PBEsol run on Mo diffusion along the [11̄00] symmetric tilt boundary with a (112̄4) boundary plane in hcp Ru (remark: the same calculation in r2SCAN missed its lab check) finished: energy of the segregated solute minus that at its most stable site in bulk Ru = -0.18 eV